r2SCAN meta-GGA gives vanadium-site Ca (Ca_V) in wakefieldite (YVO₄) (1 in every 6 substituted) an avg. dopant–NN distance (4 neighbors) of 2.240 Å and an atomic volume change ΔΩ/Ω0 of 1.884 %. MVS predicts that S-site Se (Se_S) in Cr1 K1 O8 S2 (space group #147) (1 in every 6 substituted) has a total spin moment per cell of 8.997 μB and a maximum local spin moment of 2.863 μB. DFT-LDA gives a film with its surfaces parallel to the (11-20) planes of Bi1 Na1 Rb1 Tl1 (thickness t ≈ 11 Å (ordered-cell indices)) an EA of 2.62 eV. DFT-LDA predicts that a neutral Mg antisite on the Ni site (Mg_Ni) in Mg11 Ni1 Sr1 (space group #12) (52 atoms per supercell, pure elements as reference) (remark: doubtful: it includes the strain energy of another functional's geometry) has a formation energy E_f of -0.19 eV. DFT (PBEsol) gives a film with its surfaces parallel to the (010) planes of La1 P1 Te1 (~8 Å thick, indexed on the ordered crystal's axes, outermost Te replaced by Se) an EA of 3.92 eV. DFT (PBEsol) gives AlB2-type YB₂ a R at 589 nm of 31.28 %, an index of refraction n for 589 nm light of 2.463, a k (589 nm) of 1.531, an index of refraction n for 193 nm light of 2.423 and a k (193 nm) of 1.761. DFT (PBEsol) gives a neutral Al vacancy in InGa3Al2As6 (space group P1) (36-atom cell) a calculated widest band gap in the vicinity of the Fermi level of 0.611 eV and a calculated E_gap (HOMO-LUMO) of 0.000 eV. DFT (PBEsol) predicts that the (100) surface of Ag1 F2 Na1 (space group #12) (10.9 Å thick) has a VBM depth below vacuum of 5.82 eV.